Computed values

Crystal  Space group  Case  Theory  Remark  Result
PbGa₂O₄  Cc, #9  +1.5% (001) biaxial strain  PBE  -  ΔE vs. the undeformed cell 2.449 meV per atom; direction-averaged in-plane stress σip (positive for tension) 1.803 GPa
CaB₂PtO₆  R-3, #148  +1% (10-10) biaxial strain  SevenNet-l3i5 (machine-learned potential)  -  ΔE vs. the undeformed cell 1.270 meV per atom; direction-averaged in-plane stress σip (positive for tension) 1.834 GPa
Ag₃AsS₃ (silver orthothioarsenite)  R3c, #161  [0001] axis strained uniaxially by +1.5%  SevenNet-l3i5 (machine-learned potential)  doubtful: it relaxed to a cell whose proportions differ from the given one's by over 8%  ΔE vs. the undeformed cell 0.075 meV per atom; tension-positive uniaxial stress 0.077 GPa
Hg₄SnGeSe₈  C2, #5  [010] axis strained uniaxially by +2.4%  PET-OMAD-S (machine-learned potential)  -  ΔE vs. the undeformed cell 1.454 meV per atom; tension-positive uniaxial stress 0.695 GPa
α-Ga2O3  R-3c  -1.2% biaxial strain in the (0001) plane  PET-OMat-S (machine-learned potential)  -  ΔE vs. the undeformed cell 3.894 meV per atom; direction-averaged in-plane stress σip (positive for tension) -5.201 GPa
TaNb₃V₂N₆  P3m1, #156  under biaxial strain of +1.5% in the (0001) plane, other dimensions fixed  MACE-MPA-0 (machine-learned potential)  -  ΔE vs. the undeformed cell 10.52 meV per atom; direction-averaged in-plane stress σip (positive for tension) 10.57 GPa
InGaSeTe  P3m1, #156  +5.4% [11-20]/[1-100] shear strain  PBE+D3(BJ)  -  ΔE vs. the undeformed cell 6.450 meV per atom; shear stress τ 1.295 GPa
MnP-type nickel monosilicide  Pnma, #62  -1.6% (001) biaxial strain  PET-OMat-S (machine-learned potential)  -  ΔE vs. the undeformed cell 5.290 meV per atom; direction-averaged in-plane stress σip (positive for tension) -4.445 GPa
PbSi₂C₃  P6₃mc, #186  -3% (11-20) biaxial strain  PBEsol  -  ΔE vs. the undeformed cell 30.21 meV per atom; direction-averaged in-plane stress σip (positive for tension) -12.91 GPa
GeSiN₂O  Cm, #8  -1.5% (001) biaxial strain  PBE  -  ΔE vs. the undeformed cell 5.496 meV per atom; direction-averaged in-plane stress σip (positive for tension) -3.986 GPa
Ti₃HfCN₃  R3m, #160  under biaxial strain of +2% in the (0001) plane, other dimensions fixed  GFN1-xTB (tight binding)  -  ΔE vs. the undeformed cell 13.52 meV per atom; direction-averaged in-plane stress σip (positive for tension) 9.004 GPa
Mg₂PBr  P3m1, #156  -1.2% (0001) biaxial strain  SevenNet-l3i5 (machine-learned potential)  -  ΔE vs. the undeformed cell 2.498 meV per atom; direction-averaged in-plane stress σip (positive for tension) -1.458 GPa
Cd₂SSe  P3m1, #156  [0001] axis strained uniaxially by +0.75%  Stillinger-Weber (force field)  -  ΔE vs. the undeformed cell 0.448 meV per atom; tension-positive uniaxial stress 0.734 GPa
Na₂LiF₃  P-3m1, #164  +2% (0001) biaxial strain  RPBE  -  ΔE vs. the undeformed cell 2.609 meV per atom; direction-averaged in-plane stress σip (positive for tension) 1.711 GPa
ScCu2InO4  P2/m  +1% biaxial strain in the (001) plane  SevenNet-0 (machine-learned potential)  -  ΔE vs. the undeformed cell 1.613 meV per atom; direction-averaged in-plane stress σip (positive for tension) 1.873 GPa
WMo₃  P2/m, #10  [001] axis strained uniaxially by +2.4%  SevenNet-l3i5 (machine-learned potential)  -  ΔE vs. the undeformed cell 4.424 meV per atom; tension-positive uniaxial stress 3.756 GPa